First-principles data

Compound & Symmetry & System & Functional & Volume [Å³/atom] \\
\hline
trigonal Pt3In5Al & P3m1 & -1.5% axial strain in the [0001] direction & GGA-PBEsol & 21 \\